First-principles data

formula & symmetry & system & theory & remark & result & experiment \\
\hline
CdI2-type SnSe2 & - & - & r2SCAN+D3(BJ) & - & calculated smallest valence-to-conduction band gap at the same k-point 1.477 eV & smallest direct gap 1.62 eV (CdI2 type (C6), direct transition, optical absorption) \\
V4Mn & I4/m & - & DFT-HSE06 & - & min. optical phonon freq. at Γ (imag. as negative) 214.1 cm⁻¹ & - \\
Pt2Si3 & P63/mmc & +1% biaxial strain in the (10-10) plane & LAK & - & N(E) within ~0.2 eV of EF 0.249 states/eV per atom & - \\
C6H7NO3 & P21/m & at 1.5 GPa & r2SCAN+D3(BJ) & without LO-TO splitting & highest Γ-point phonon frequency 3267 cm⁻¹ & - \\
TaWV2C4 & C2/m & on the lattice of ZrWV2C4 & DFT (LDA) & doubtful: the average over energy may be far from the value at the Fermi level itself, and can even change the other way & N(E) within ~0.2 eV of EF 0.466 states/eV per atom & - \\
TaVIr10 & Imm2 & - & DFT-r2SCAN & - & longest Ta–neighbour distance in the first coordination sphere 2.777 Å & - \\
CoPd5Si3 & I-4m2 & - & r2SCAN+rVV10 & - & atomic volume 14.5 Å3/atom & - \\
rhombohedral Bi & - & uniaxial strain ∥ [11-20]: -0.75% & PBEsol+D3(BJ) & - & calculated band gap 0.00 eV & unstrained Bi (R-3m): smallest direct gap 0.01 eV (semimetal, gap at L point, approximate) \\